Calculated properties

r²SCAN+D4 gives the (001) facet of tellurium dioxide (TeO<sub>2</sub>) in P2<sub>1</sub>/c a surface energy γ of 0.30 J/m2.
r²SCAN gives an ordered CuI<sub>0.75</sub>Br<sub>0.25</sub>(102) slab in I-42m a surface energy γ of 0.13 J/m2.
r²SCAN predicts that a BeB<sub>9</sub>O<sub>13</sub>(OH)<sub>3</sub>(100) slab in P1 has a surface energy γ of 0.45 J/m2.
r²SCAN+D4 gives a GaSbPo<sub>2</sub>(01-12) slab in R-3m a surface energy γ of 0.44 J/m2.